According to PBEsol, the (001) face of TaVSi in Pnma (film thickness 15.7 Å) has a vacuum work function of 4.50 eV.